formula & system & functional & remark & result \\
\hline
a-Al$_3$O$_3$N & reaction Al-O + HBr → Al-Br + H-O of one molecule with one Al-O bond, at one 1.84 Å bond picked as typical, with the attacked Al bonded to 4 O and 1 N, and the leaving O to 3 Al at angles of 95° and 122° to the bond, with the molecule beside it, before it reacts & r²SCAN+rVV10 & a learned potential made the glass; other bonds change too & distance from the attacked Al to the leaving O 1.85 Å; distance from the attacked Al to the molecule's Br 2.94 Å; distance from the molecule's Br to the transferred H 1.49 Å; distance from the leaving O to the transferred H 2.65 Å \\
a-LaAlO$_3$ & reaction Al-O + NH3 → Al-NH2 + H-O of one molecule with one Al-O bond, product, typical Al–O bond of 1.79 Å, attacked Al: 4 O, leaving O: 2 Al, 1 La at 93°, 126° to the bond & r²SCAN+rVV10 & a learned potential made the glass; other bonds change too; the attacked bond doesn't fully break & distance from the attacked Al to the leaving O 1.90 Å; distance from the attacked Al to the molecule's N 1.88 Å; distance from the molecule's N to the transferred H 3.13 Å; distance from the leaving O to the transferred H 1.08 Å \\